Al4Bi2O9 (Pbam) was studied in HSE06, where its smallest HSE06 direct gap between the first and second conduction bands near the band edge (up to 5 eV) equals 0.57 eV.
Within HSE06, O8SnTi3 (P2) is found to have a smallest HSE06 direct gap between the first and second conduction bands near the band edge (up to 5 eV) of 0.40 eV.
cubic LaAlO3 (Pm-3m) was studied in HSE06, where its smallest HSE06 direct gap between the first and second conduction bands near the band edge (up to 5 eV) equals 0.00 eV.
dicalcium silicate (Ca2SiO4) (Pbam) was studied in HSE06, where its smallest HSE06 direct gap between the first and second conduction bands near the band edge (up to 5 eV) equals 1.06 eV.
HfO4Sn (Cmmm) was studied in HSE06, where its smallest HSE06 direct gap between the first and second conduction bands near the band edge (up to 5 eV) equals 2.08 eV.
Within HSE06, BaSn(BO3)2 (R-3) is found to have a smallest HSE06 direct gap between the first and second conduction bands near the band edge (up to 5 eV) of 2.14 eV.
FeHgMg14O32Si8 (P-1) (carriers: electrons) was studied in HSE06 (remark: without spin-orbit coupling), where its smallest HSE06 direct gap between the first and second conduction bands near the band edge (up to 5 eV) equals 0.90 eV.
Within HSE06, zircon-type scandium vanadate is found to have a smallest HSE06 direct gap between the first and second conduction bands near the band edge (up to 5 eV) of 0.88 eV.
BeGe2N4Zn (I-4) was studied in HSE06, where its smallest HSE06 direct gap between the first and second conduction bands near the band edge (up to 5 eV) equals 0.68 eV.
BiInTeO6 (P-31c) was studied in HSE06, where its smallest HSE06 direct gap between the first and second conduction bands near the band edge (up to 5 eV) equals 1.10 eV.
Within HSE06, LaScTeO6 (P-31c) is found to have a smallest HSE06 direct gap between the first and second conduction bands near the band edge (up to 5 eV) of 0.15 eV.
erbium titanate (Er2Ti2O7) (Fd-3m) was studied in HSE06 (remark: without spin-orbit coupling), where its smallest HSE06 direct gap between the first and second conduction bands near the band edge (up to 5 eV) equals 0.00 eV.
Within HSE06, La2O5Re (I4/m) is found to have a smallest HSE06 direct gap between the first and second conduction bands near the band edge (up to 5 eV) of 0.17 eV.
Within HSE06, SrLa2Sc2O7 (I4/mmm) is found to have a smallest HSE06 direct gap between the first and second conduction bands near the band edge (up to 5 eV) of 0.63 eV.
BCaGaO4 (Ccc2) was studied in HSE06, where its smallest HSE06 direct gap between the first and second conduction bands near the band edge (up to 5 eV) equals 1.99 eV.
Within HSE06, ordered BeGe0.5Si0.5N2 (Pmn21) is found to have a smallest HSE06 direct gap between the first and second conduction bands near the band edge (up to 5 eV) of 0.63 eV.
calcium orthostannate (Ca2SnO4) (Fd-3m) was studied in HSE06, where its smallest HSE06 direct gap between the first and second conduction bands near the band edge (up to 5 eV) equals 2.52 eV.
Within HSE06, silver nitrate (AgNO3) (R3m) is found to have a smallest HSE06 direct gap between the first and second conduction bands near the band edge (up to 5 eV) of 2.85 eV.
Within HSE06, Tl2Pt2O7 (Fd-3m) is found to have a smallest HSE06 direct gap between the first and second conduction bands near the band edge (up to 5 eV) of 1.44 eV.
Within HSE06, orthorhombic calcium stannate is found to have a smallest HSE06 direct gap between the first and second conduction bands near the band edge (up to 5 eV) of 2.61 eV.
Within HSE06, AlBi3O6 (Cmc21) is found to have a smallest HSE06 direct gap between the first and second conduction bands near the band edge (up to 5 eV) of 0.30 eV.
Within HSE06, gallium iodate (Ga(IO3)3) (P63) is found to have a smallest HSE06 direct gap between the first and second conduction bands near the band edge (up to 5 eV) of 0.13 eV.
C3Sc4 (I-43d) was studied in HSE06, where its smallest HSE06 direct gap between the first and second conduction bands near the band edge (up to 5 eV) equals 0.00 eV.
Within HSE06, O6SnTi2 (P42/mnm) is found to have a smallest HSE06 direct gap between the first and second conduction bands near the band edge (up to 5 eV) of 0.47 eV.